DFT results

Within DFT-HSE06, C15H10F3NO2 (space group P21) is found to have a calculated E_gap of 3.66 eV.
Sr₂CaSnN (space group P4/mmm) was studied in r²SCAN+rVV10, where its calculated E_gap equals 0.00 eV.
mercury(I) perrhenate (HgReO₄) (space group P2₁/c) was studied in DFT-HSE06, where its calculated E_gap equals 3.60 eV.
Within DFT-r2SCAN, Ca₂H₂(CN₂) (space group P3̄m1) is found to have a calculated E_gap of 3.28 eV.
Within DFT-HSE06, juangodoyite Na₂Cu(CO₃)₂ is found to have a calculated E_gap of 3.74 eV.
Within DFT-HSE06, Cs₃Y₂USe₆ (space group C2/m) is found to have a calculated E_gap of 1.22 eV.
SrY₄S₆ (space group Cmcm) was studied in DFT-HSE06, where its calculated E_gap equals 0.00 eV.
Within r²SCAN+rVV10, Sr2HgSbAs (space group Cmc21) is found to have a calculated E_gap of 0.20 eV.
CsFeF₃ (space group Cmmm) was studied in DFT-HSE06, where its calculated E_gap equals 4.18 eV.
Na₃FePd₂O₆ (space group P1̄) was studied in DFT-HSE06, where its calculated E_gap equals 2.13 eV.
HfZr3O8 (space group I-42m) was studied in GW (G0W0@r²SCAN), where its calculated E_gap equals 6.23 eV.
C₁₂H₂₀Cl₂ORuS (space group P1̄) was studied in r²SCAN+rVV10, where its calculated E_gap equals 2.51 eV.
SrCrU₂N₅ (space group Immm) was studied in DFT-HSE06, where its calculated E_gap equals 1.43 eV.
Heusler Pd₂ZrAl (space group Fm3̄m) was studied in DFT-r2SCAN, where its calculated E_gap equals 0.00 eV. As measured, Pd2ZrAl (Fm-3m) has a band gap of 0 eV (Heusler, a metal, no gap).
Li₂Fe₂SiO₆ (space group C222) was studied in DFT-HSE06, where its calculated E_gap equals 4.47 eV.
Within DFT-HSE06, Cs₂SrU₂S₇ (space group I4/mmm) is found to have a calculated E_gap of 1.98 eV.
Within DFT-HSE06, BaLaO₂Cl (space group P4mm) is found to have a calculated E_gap of 4.59 eV.
Within DFT-r2SCAN, La4Rh2Pd5 (space group P2/m) is found to have a calculated E_gap of 0.00 eV.
Within DFT-HSE06, Gd₄Hf₃O₁₂ (space group P1̄) is found to have a calculated E_gap of 5.81 eV.
lithium difluorophosphate (LiPO₂F₂) (space group C2/c) was studied in DFT-HSE06, where its calculated E_gap equals 7.85 eV.
Within DFT-HSE06, Rb₂HgZrCl₆ (space group R3̄) is found to have a calculated E_gap of 3.06 eV.
Within DFT-HSE06, Tb2Te4O11 (space group C2/c) (remark: 4f levels left out) is found to have a calculated E_gap of 4.63 eV.
Within DFT-HSE06, TaTeSe (space group P2₁/m) is found to have a calculated E_gap of 0.00 eV.
RbNaAl₂Cl₈ (space group R3̄) was studied in DFT-HSE06, where its calculated E_gap equals 6.92 eV.